According to hybrid DFT (HSE06), Be incorporated on the Ga sublattice (Be_{Ga}) in indium gallium zinc oxide (ZnInGaO4) (space group No. 160) (ordered structure, +1 charge state) has a dNN(Be–O) of 1.62 Å, a radial force constant of the shortest Be–O pair of 6.3 eV/Å², a d(Be–O) for the 2nd closest O atom of 1.66 Å, a Be–O stretching force constant for the 2nd nearest O atom of 5.9 eV/Å², an interatomic distance r(Be–O) to the 3rd through 4th closest O atoms of 1.71 Å and a Be–O stretching force constant for the 3rd to 4th nearest O atoms of 1.9 eV/Å².